wurtzite AlN, substitutional Cd impurity at the Al site (Cd(Al)), charge +1, spin 1, about C1 symmetry, nucleus: Al with 4 N at 1.87 to 1.89 Å, 1.89 Å from the atom with the most spin, the higher in isotropic coupling's size of 2 such | HSE (remark: the isotropic part lacks core polarization) | smallest-magnitude principal component of A(²⁷Al) -13.2 MHz | intermediate-magnitude principal value of the ²⁷Al hyperfine tensor -15.1 MHz | largest-magnitude principal component of A(²⁷Al) -15.4 MHz